According to RPBE, migration of the helium interstitial in Co (Fm-3m, no. 225) (ferromagnetic phase, highest saddle-point configuration of the 3D diffusion pathway, 6 Co in the first shell of He) has a lower He vibrational frequency ħω normal to the jump path in a rigid host lattice of 43 meV and a higher vibrational energy ħω of He perpendicular to the migration path (host atoms fixed) of 50 meV.

At the r2SCAN+rVV10 level, a fluorine adatom on silver (100) shows a distance to the closest Ag atom at the transition state for the easiest surface hop of 2.19 Å, an adatom z coordinate at the saddle point of the easiest hop, with the clean surface's topmost atom at z = 0 of 1.61 Å, a QTAIM (Bader) charge at the saddle point of the lowest-barrier hop of -0.73 e and an adatom local spin magnetic moment, magnitude, by Hirshfeld analysis at the saddle of the minimum-barrier hop of 0.00 μ_B.

At the HSE06 level, a boron–sodium defect pair (B_Mg–Na_Mg) in MgO (ground-state configuration in each charge state) (remark: the supercell may bias an open shell's anisotropy; a charge isn't stable at this strain; not checked against measurements) shows a strain-induced change in formation energy of the defect in charge state -1 with the Fermi level at the valence band maximum, most favourable orientation, (001) biaxial strain of +2% of -262 meV.

At the r2SCAN on r2SCAN+rVV10 geometries level, a C atom (in C12H29N3Ta; bonded to N and 3 C) of the adsorbed product of the step O-H* + Ta(NtBu)(NEt2)3 → O-Ta(NtBu)(NEt2)2* + HNEt2 on (0001)-oriented hexagonal La2O3 with a hydroxylated surface carrying 10.0 OH sites per nm² (coverage = 0.83/nm2) (remark: one of several forms of this termination; the surface is metastable, as it has a lower form; the product may have lower forms) shows a Bader charge on C in the ground state of 0.52 e.